Calculated properties

* wurtzite aluminum nitride, Ni_{Al} center, charge -1, 2 unpaired electrons: r2SCAN meta-GGA smallest eigenvalue of the on-site force-constant matrix of Ni 10.7 eV/Å², intermediate principal on-site spring constant k_mid of nickel 11.8 eV/Å², Ni self-force constant along the stiffest principal axis 12.1 eV/Å²
* corundum (aluminium oxide), Y_{Al}–Mg_{Al} complex, charge +1, spin 1, about C1 symmetry, nucleus: Al with 6 O at 1.80 to 2.13 Å, 2.13 Å from the atom with the most spin: PBEsol on HSE06 geometries (remark: the isotropic part lacks core polarization) isotropic hyperfine parameter a for ²⁷Al -10.4 MHz, axial part b of the aluminum-27 hyperfine interaction (A∥ = A_iso + 2b) -0.19 MHz
* otherwise clean Si(001)-2×1, reaction AlCl2* → AlCl* + Cl* (decomposition of an adsorbed fragment; the group's Cl moves to a surface Si atom that is three or more bonds from its site) at neighbouring atoms of two dimers in one row (Si-AlCl2 and Si-Cl), 2.36 nm² cell: transition-state theory on r2SCAN+rVV10 (remark: this method missed its lab check on barriers; a higher saddle may lie on the way; the surface rearranged as it relaxed) barrier-crossing rate constant at 400 °C expressed as log10(k/s⁻¹) 11.1, barrier-crossing rate constant at 600 °C expressed as log10(k/s⁻¹) 11.3, barrier-crossing rate constant at 800 °C expressed as log10(k/s⁻¹) 11.4, barrier-crossing rate constant at 1000 °C expressed as log10(k/s⁻¹) 11.5
* cubic yttrium(III) oxide, Sb_{Y} center, in its lowest form at each charge: DD-r2SCAN (remark: not checked against measurements) P_min (q = -2, EF at VBM), lowest principal value of the elastic dipole tensor Pij (P > 0 for expansion) 10.8 eV, elastic dipole P_mid (intermediate eigenvalue, positive for outward expansion of the crystal), charge -2, EF = VBM 15.2 eV, largest principal elastic dipole component, q = -2, Fermi level referenced to and set at the VBM (positive sign for lattice dilation) 15.7 eV
* monoclinic hafnium dioxide [No. 14], Mg_{Hf}–F_{O} complex, charge 0, spin 1/2, on the O site with 3 Hf at a mean 2.08 Å, about C1 symmetry, nucleus: O with 1 Mg at 2.17 Å and 2 Hf at 2.17 to 2.23 Å, with the most spin: r2SCAN on HSE06 geometries (remark: this charge is never the stable one; in a test radical the isotropic part was over 25% off the all-electron value) ¹⁷O isotropic hyperfine coupling constant -89.3 MHz, A_dip(¹⁷O) (A∥ = A_iso + 2A_dip) -115 MHz
* hydroxylated α-cristobalite SiO2(101) (single silanols, 4.9 OH/nm²), band of the rock of CH3 bonded to N (mixed with the antisymmetric N-C stretch of CH3 bonded to N; the 2nd highest in wavenumber of 3 such; 8 modes per cell) at the reacting site after the step Zn-O-H* + Hf(NMe2)4 → Zn-O-Hf(NMe2)3* + HNMe2 (earlier: ZnMe2 binds at O-H and loses Me as CH4, then H2O replaces the grafted group's Me with OH, releasing CH4), 1.6 nm² cell: GGA-PBEsol (remark: not checked against measurements; the product may have lower forms; rough, from few k-points) IR intensity per cell summed over both in-plane directions 17 km/mol
* AlH(CH3) adsorbed on Al-terminated RuAl(100) precovered with 5.6 Cl per nm², 1.07 nm² cell: rev-vdW-DF2 (remark: this method missed its lab check on clean surfaces; the search may have missed a lower arrangement of the layer) formation energy relative to Al(s) and CH4(g) -0.77 eV, change in E_ads with respect to the pristine surface (positive = less strongly bound) -0.96 eV
* rutile GeO2 [P42/mnm], Sn migration by the vacancy mechanism, path: the lowest for long-range travel along one line, on Ge's site, paired with a vacancy of Ge, charge -4: r2SCAN meta-GGA (remark: a rival form or path lies close; not checked against measurements) migration barrier at a hydrostatic volumetric strain of -1.5% 2.984 eV, migration barrier at a hydrostatic volumetric strain of +1.5% 2.971 eV, hopping barrier for (001) biaxial strain of -2% 2.918 eV, hopping barrier for (001) biaxial strain of +2% 2.894 eV, activation energy for migration in the most favorable orientation, uniaxially stressed along [100] to -1% strain 2.867 eV, activation energy for migration in the most favorable orientation, uniaxially stressed along [100] to +1% strain 2.870 eV
* wurtzite ZnO [P63mc], Ag on Zn's site next to Ga on Zn's site, charge +1, spin 1/2, about C1 symmetry, nucleus: Zn with 4 O at 1.96 to 1.99 Å, 3.07 Å from the atom with the most spin: r2SCAN on HSE06 geometries quadrupole coupling constant of ⁶⁷Zn -6.67 MHz, spin density integrated over the atom's Voronoi cell 0.008 electrons
* 4H-silicon carbide [No. 186], Ca_{Si} center, 4H polytype, charge +1, spin 3/2, on the quasi-cubic site of Si, about Cs symmetry, nucleus: Si with 4 C at 1.86 to 1.89 Å, 1.86 Å from the atom with the most spin, mean of 6 alike: r2SCAN on HSE06 geometries (remark: a state with opposed spins is lower; the ground state is unsure; the isotropic part lacks core polarization) A_iso(²⁹Si) 8.71 MHz, ²⁹Si dipolar hyperfine coupling T (A∥ = a_iso + 2T) 0.20 MHz
* non-crystalline In–Ga–Zn oxide with [In]:[Ga]:[Zn] = 3:2:1, O atom (bonded to 1 In, 1 Ga and 1 Zn; to 1 In, 2 Ga and 1 Zn without the defect; 2.69 Å from the defect) at interstitial H (charge +1; as a hydroxyl; nearest metals Ga at 2.5 Å, In at 2.6 Å, In at 2.7 Å, In at 2.8 Å and In at 2.8 Å): r2SCAN meta-GGA (remark: not checked against measurements; a learned potential made the glass; without the cell's charged background, about 0.2 eV higher per unit of positive charge; with the core hole its sign may differ) O 1s binding energy shift in the initial-state approximation, relative to the O mean in the pristine film -0.05 eV, initial-state O 1s core-level binding energy shift relative to the same atom in the defect-free structure -0.47 eV
* bare Pd(111) surface, C atom (in CO; bonded to O, and to 3 Pd of the surface) of reacted Mo(CO)6 (split into C5MoO5 (on Pd) and CO (on Pd)), coverage 0.95 per nm²: r2SCAN ΔSCF on r2SCAN+rVV10 geometries (remark: not checked against measurements; other products may be lower) C 1s core-level shift (work function of the adsorbate-free surface added) with respect to C bound to O and Mo in gaseous molybdenum hexacarbonyl -2.52 eV, initial-state part of the C 1s shift (relative to C bonded to O and Mo in gaseous hexacarbonylmolybdenum, after adding the adsorbate-free surface's work function) 0.16 eV, final-state (screening) part of the C 1s shift (relative to C bonded to O and Mo in gaseous hexacarbonylmolybdenum, after adding the adsorbate-free surface's work function) -2.68 eV
* RhF6 + SiH(CH3)3 → RhHF5 + SiF(CH3)3 (gas-phase ligand exchange): CCSD(T)//ωB97X-D3(BJ) (remark: not checked against measurements; a large T1 diagnostic; a species has a lower, rearranged form) heat of reaction ΔH at 298 K -200.0 kJ/mol
* gas-phase dissociative electron attachment e⁻ + ZrH(vinyl)3 → ZrH(vinyl)2⁻ (rearranged) + C2H3: ωB97M-V//ωB97X-D3(BJ) (remark: not checked against measurements; a ground state's spin is unsure) thermochemical onset at 0 K 2.92 eV
* amorphous Ga-Zn oxide (Ga:Zn = 2:1), O atom (bonded to 1 Ga and 2 Zn; 2.10 Å from the defect) at interstitial H (charge -1; as a hydroxyl; nearest metals Zn at 2.3 Å, Ga at 2.5 Å, Ga at 3.1 Å, Zn at 3.4 Å and Ga at 3.4 Å): r2SCAN meta-GGA (remark: not checked against measurements; a learned potential made the glass; metals trap two of the electrons; without the cell's charged background, about 0.2 eV higher per unit of positive charge; with the core hole its sign may differ) O 1s binding energy shift in the initial-state approximation, relative to the O mean in the pristine film -0.69 eV, initial-state O 1s core-level binding energy shift relative to the same atom in the defect-free structure -0.45 eV
* V_O with added Cl near the a-Al2O3/a-SiO2 interface, 0.6 Å into the amorphous Al2O3 from interface 1: HISS (remark: one site in one model; shallow levels aren't counted; includes a wider rearrangement of the stack; its depth differs with its charge) stable charge state q at EF = EV (amorphous Al2O3) 1 e, q at EF = E_CBM of amorphous Al2O3 -1 e